1. Q³ α-cristobalite SiO2(101) surface (4.9 SiOH nm⁻²), band of the bend of OH bonded to Hf and Si (mixed with the Si-O stretch of OH bonded to Si; bend of OH bonded to Si; the higher in wavenumber of 2 such; 2 modes per cell) at the reacting site before the step Hf-O-H* + SiCl4 → Hf-O-SiCl3* + HCl (earlier: HfCl4 binds at O-H and loses Cl as HCl, then H2O replaces the grafted group's Cl with OH, releasing HCl (three times)), 1.6 nm² cell: rev-vdW-DF2 (remark: not checked against measurements) integrated IR absorption intensity per cell, polarised along the surface normal 16 km/mol